restructured variant of non-crystalline Si3N4 carrying both NH and F, one impact of a neutral 25 eV Ne atom, 0° incidence (along the normal), aimed 0.1 Å from the top Si atom, passing an F 0.6 Å above the top at 0.69 Å and an Si 0.8 Å below the top at 0.10 Å, slab temperature 0 K, at the time the force on the projectile peaks | PBEsol on r2SCAN geometries (remark: not checked against measurements; one trajectory, not a mean; a learned potential made the glass) | potential energy (relative to the slab at rest and the projectile far away): 9.29 eV
(101) surface of α-cristobalite SiO2 with a single-silanol density of 4.9 nm⁻², C atom (in C9H17HfN2O3; bonded to H and 2 C; C-C 1.34 to 1.48 Å) of the adsorbed product of the step O-Hf(C5H5)(NMe2)2* + O3 → O-Hf(NMe2)2(C5H5O3)* (earlier: HfCp(NMe2)3 binds at O-H and loses NMe2 as HNMe2), adsorption density 0.61 nm⁻² | PBEsol ΔSCF on r2SCAN+rVV10 geometries (remark: not checked against measurements; the product may have lower forms) | core-level C 1s binding-energy shift (relative to C bonded to H, 2 C and Hf in gaseous HfCp(NMe2)3): 0.07 eV
rhodium monosilicide (Pnma, #62), Os-for-Si substitution (Os(Si)) | optB86b-vdW on r2SCAN geometries (remark: not checked against measurements) | solution energy (against bulk Os and bulk Si): 4.28 eV
C on N's site with added H near the interface of SiO2 on the polar faces of GaN, 3.9 Å into the GaN from its (0001) gallium-face interface with SiO2 (interface 1) | DFT-HSE06 (remark: one site in one model; not checked against measurements) | binding energy (positive if bound) relative to interstitial H 4.8 Å into the GaN (Fermi level at the VBM of GaN): 0.31 eV | binding energy (positive if bound) relative to interstitial H 4.8 Å into the GaN (Fermi level at mid-gap of GaN): 1.31 eV | binding energy (positive if bound) relative to interstitial H 4.8 Å into the GaN (Fermi level at the CBM of GaN): 0.55 eV
vanadium aluminium carbide (P63/mmc, #194), MAX phase, [2-1-10] uniaxial tension, transverse stresses relaxed | DFT-r2SCAN (remark: run without spin, though a magnetic state lies lower at the highest stress; past the first instability in r2SCAN) | volume change (at 20% tensile strain): 10.5 % | volume change (at 22.5% tensile strain): 11.3 % | volume change (at 25% tensile strain): 12.1 % | volume change (at 27.5% tensile strain): 6.6 %
gaseous AlMe(OtBu), name: (tert-butoxo)(methyl)aluminium | binary-encounter-Bethe (BEB) theory on Hartree-Fock orbitals with an ωB97M-V threshold (remark: this method missed its lab check) | peak total electron-impact ionization cross section: 18.0 Å²
4H-carborundum, Be–Ga complex (Be(Si)–Ga(Si)), 4H polytype, charge 0, spin 1/2, on the hexagonal site of Si and the hexagonal site of Si, about C1 symmetry, nucleus: Si with 4 C at 1.86 to 1.90 Å, 1.86 Å from the atom with the most spin | PBEsol on HSE06 geometries (remark: not fully relaxed; probably depends on the cell's size) | net spin on the atom (in its Voronoi cell): 0.002 electrons
NH2/H-terminated AlN(10-10), with one NH2 per surface Al and one H per surface N, reaction N-H* + N-Ga(NH2)2* → (N)2Ga(NH2)* + NH3 (condensation; following N-H* + GaMe3 → N-GaMe2* + CH4 and then N-GaMe2* + NH3 → N-GaMe(NH2)* + CH4 and then N-GaMe(NH2)* + NH3 → N-Ga(NH2)2* + CH4; the grafted Ga is bonded to one N and one NH2 of the surface), slab model with a 0.93 nm² lateral cell | RPBE//r2SCAN+rVV10 (remark: not checked against measurements) | reaction energy (to the separated products): 1.20 eV | reaction energy (to the separated products, at the best site found): 0.73 eV | reaction energy (to the adsorbed products, before desorption): 0.40 eV | desorption energy of the gaseous product: 0.80 eV
β-ZrF4(100) with one added ZrF4 unit, ligand transfer F* + AlCl(CH3)2 → CH3* + AlFCl(CH3), which hands CH3 to the added Zr atom (originally bonded to 6 F), 1.54 nm² cell | r2SCAN+rVV10 (remark: a surface atom is also pulled from its site; the product has a lower form) | length of the new C-Zr bond in the product: 2.19 Å
gas-phase GaH2(CH3)···AlH3 adduct formed prior to ligand exchange to GaH3 and AlH2(CH3), spin multiplicity 1 | ωB97X-D3(BJ) | Al-C distance (bond that the reaction forms): 3.84 Å | Al-C Mayer bond order (bond that the reaction forms): 0.00
perovskite SrTiO3 with 6 Ba for Sr and 6 Hf for Ti in 8 formula units, one quasi-random cell, stress-free, space group Cm, pseudocubic axes a ≤ b ≤ c, single domain at 0 K and fixed strain | DFT-PBEsol (remark: not checked against measurements; the cell is polar, so this may be a frozen ferroelectric's response; omits the quantum motion that keeps real SrTiO3 non-polar) | permittivity between fields of ±1 MV/cm (along b): 64.8 | polarization induced by 1 MV/cm (along b, in the stiffer sense): 5.27 μC/cm² | energy density stored at 1 MV/cm (along b, in the stiffer sense): 2.55 J/cm³ | polarization induced by 1 MV/cm (along b, in the softer sense): 6.02 μC/cm² | energy density stored at 1 MV/cm (along b, in the softer sense): 3.03 J/cm³
an extra Ir atom in organosilicate glass (SiCOH) with one methyl group to three Si, charge +1, mean over cells' lowest sites | DFT-r2SCAN (remark: the glass is a bond-switching model) | Bader charge of Ir: 0.04 e | net spin moment: 0.0 μB
unfunctionalized NiAl(110), ordered monolayer of the carboxylic acid C5H10O2 (R-COOH → RCOO* + ½ H2, R = butyl), areal density 4.33 nm⁻², 1-molecule supercell | rev-vdW-DF2 (remark: this kind of calculation missed its lab check; such tilts were far too large) | tilt of the tails from the surface normal: 44 degrees
the gas-phase ligand exchange TaF5 + In(CH3)3 → Ta(CH3)F4 + In(CH3)2F | ωB97M-V//ωB97X-D3(BJ) (remark: not checked against measurements) | transition-state enthalpy at 298 K (relative to the separated reactants, singlet path, step 2 of 2): -61.4 kJ/mol
individual Ir adatom at the Os(0001) B-step with triangular microfacets | RPBE (remark: the same calculation in r2SCAN+rVV10 missed its lab check on barriers) | hopping barrier on the upper terrace: 0.682 eV | hopping barrier along the step's foot: 0.779 eV | barrier for descending the step by a hop, from its upper edge: 0.265 eV | Ehrlich-Schwoebel barrier by a hop (descent saddle less terrace saddle): -0.470 eV
a-InGaZnO (In:Ga:Zn = 1:3:2), Ga atom (bonded to 4 O; to 5 O without the defect; 2.34 Å from the defect) at an O vacancy (charge +2; the missing O was bonded to 3 Ga and 1 Zn; nearest metals Ga at 2.1 Å, Ga at 2.3 Å, Ga at 2.3 Å, Zn at 2.4 Å and Ga at 3.0 Å) | HSE06 on r2SCAN geometries (remark: such values missed their lab check; a learned potential made the glass; the sign means little, as η is near 1) | quadrupole coupling C_Q of ⁷¹Ga: 18.9 MHz
ordered In0.75Al0.25As (P-43m, #215), Pt-for-In substitution (Pt(In)), ordered alloy | DFT-HSE06 (remark: unreliable, as a larger cell changes the relaxation energy greatly) | relaxation energy (hole capture at charge -1): 0.21 eV | mean phonon energy (hole capture at charge -1): 19 meV
reaction Ru(tmm)(CO)3* → Ru(CH2C(CH)CH2)(CO)3* + H* on Al/Ru-terminated RuAl(110), tmm: trimethylenemethane | rev-vdW-DF2 (remark: this method missed its lab check) | energy of the transition state relative to the gas-phase reactant: -2.80 eV
Cl diffusion along the Σ9 (221)[1-10] symmetric tilt grain boundary in fcc Cu | DFT-PBEsol (remark: the same calculation in r2SCAN missed its lab check) | energy of the substitutional Cl above the most stable state of Cl there: 0.00 eV | energy of the pair of substitutional Cl and a vacancy on Cu sites above the most stable state of Cl there: 0.07 eV | energy of the Cl interstitial or interstitialcy above the most stable state of Cl there: 0.66 eV
amorphous Ga-Zn-O with Ga:Zn = 5:1, O atom (bonded to 3 Ga and 1 Zn; 3.32 Å from the defect) at interstitial H (charge -1; as a hydroxyl; nearest metals Ga at 2.4 Å, Zn at 2.5 Å, Zn at 2.5 Å, Ga at 2.6 Å and Ga at 2.7 Å) | DFT-r2SCAN (remark: not checked against measurements; a learned potential made the glass; metals trap two of the electrons; includes a lasting rearrangement of the glass; without the cell's charged background, about 0.2 eV higher per unit of positive charge; with the core hole its sign may differ) | initial-state O 1s binding-energy shift (relative to its element's mean in the defect-free film): 0.43 eV | initial-state O 1s binding-energy shift (relative to the same atom without the defect): 0.46 eV
the reaction SiH2Cl2* → SiH2Cl* + Cl* on Si-terminated Mo3Si(110) precovered with 5.9 I per nm², 1.35 nm² cell | RPBE//rev-vdW-DF2 (remark: the saddle has no imaginary mode on a rigid slab; the layer rearranges into a higher form than its reference, and a lower one may exist; DFT didn't follow the whole path) | reverse activation barrier from the separately adsorbed products: 0.56 eV
amorphous In-Ga-O with In:Ga = 2:1, O atom (bonded to 4 In; 3.18 Å from the defect) at interstitial H (charge -1; as a hydroxyl; nearest metals In at 2.5 Å, In at 2.6 Å, In at 2.7 Å, Ga at 2.8 Å and Ga at 3.1 Å) | DFT-r2SCAN (remark: not checked against measurements; a learned potential made the glass; metals trap two of the electrons, and in HSE06 such forms are almost never as stable as charge +1; includes a lasting rearrangement of the glass; without the cell's charged background, about 0.2 eV higher per unit of positive charge; with the core hole its sign may differ) | initial-state O 1s binding-energy shift (relative to its element's mean in the defect-free film): 0.50 eV | initial-state O 1s binding-energy shift (relative to the same atom without the defect): 0.61 eV
B4 zinc(II) oxide, Ag–F complex (Ag(Zn)–F(O)), charge +1, spin 1/2, about Cs symmetry, nucleus: Zn with 4 O at 1.95 to 1.99 Å, 3.06 Å from the atom with the most spin, mean of 2 alike | DFT-HSE06 (remark: the isotropic part lacks core polarization) | principal ⁶⁷Zn hyperfine value (smallest in size): -4.36 MHz | principal ⁶⁷Zn hyperfine value (middle in size): -6.58 MHz | principal ⁶⁷Zn hyperfine value (largest in size): -7.13 MHz
Ru (P63/mmc), C-S pair (interstitial C and S on Ru's site), 96-site supercell, 3.68 Å apart, sharing no host neighbours, C beside 6 Ru | PBEsol on rescaled r2SCAN geometries (remark: not checked against measurements; the interaction reaches far, so further shells and periodic images may matter) | binding energy (positive if they attract): 0.191 eV
WF6 on the Si-precovered (14.5 atoms nm⁻²), Si-terminated tetragonal WSi2(112) surface, slab area 1.24 × 10⁻¹⁴ cm² per cell | r2SCAN+rVV10//rev-vdW-DF2 (remark: the same calculation in rev-vdW-DF2 missed its lab check on clean surfaces; an adsorbed state may be short-lived; the search may have missed a lower arrangement of the layer) | adsorption energy (negative if bound): -0.44 eV
SrZrO3 (perovskite, 8 f.u.) with 1 N-for-O and 1 F-for-O substitutions, lowest-energy config. found, stress σ = 0, s.g. P1 | DD-PBE0 on r2SCAN+rVV10 geometries (remark: not checked against measurements) | calculated band gap: 5.08 eV
amorphous In-Zn oxide (In:Zn = 2:1), O atom (bonded to 2 In and 2 Zn at 1.95 to 2.20 Å), defect-free, quenched sample 5 | HSE06 on r2SCAN geometries (remark: such values missed their lab check; a learned potential made the glass) | quadrupole coupling C_Q of ¹⁷O: -2.08 MHz
CH3CH2OH* dissociation to CH3CHOH* and H* on the Mo(110) surface with 2.3 preadsorbed EtCp ligands per nm², slab area 1.75 × 10⁻¹⁴ cm² per cell | RPBE//rev-vdW-DF2 | reverse activation barrier from the separately adsorbed products: 1.66 eV | energy of the transition state relative to the gas-phase reactant: 1.96 eV
a bilayer of SnSSe (Se-Sn-S from the bottom) on SnS2 in AbC AbC stacking, sites lettered from the bottom, anions in capitals, strained to a common lattice | optB86b-vdW (remark: not checked against measurements) | electrostatic potential step (vacuum above minus below): -210.2 mV | interlayer shear mode of rigid layers: 19.8 cm-1 | interlayer breathing mode of rigid layers: 30.5 cm-1
rock salt AlN with Li on 4.17% of the cation sites and Ta on 4.17% of the cation sites, stress-free, one quasi-random Al44Li2Ta2N48 cell | DFT (LDA) (remark: not checked against measurements) | lattice constant a: 4.040 Å
bare (-111)-oriented monoclinic HfO2 surface, one impact of a neutral 25 eV Br atom, 0° incidence, aim 0.1 Å from the highest Hf atom, line of flight 1.69 Å from O at 0 Å and 0.10 Å from Hf at −0.9 Å relative to the top, T_slab = 0 K | RPBE molecular dynamics (remark: not checked against measurements; one trajectory, not a mean) | number of the slab's bonds left broken (between the atoms that remain, after relaxing): 3 | number of new bonds in the slab (between the atoms that remain, after relaxing): 3
a shorted capacitor of polar (Pca21) ZrO2 (001) between W(110) electrodes, 8 cation planes thick, bcc W strained to fit the film, abrupt single-domain model, polarization counted from cubic fluorite, with 1/2 O removed for each outermost cation at its top interface | RPBE on r2SCAN+rVV10 geometries (remark: not checked against measurements) | difference between the polarities in the two interfaces' mean electron barrier (polarized up minus down): -0.19 eV | energy difference between the polarities (polarized up minus down): 0.22 J/m²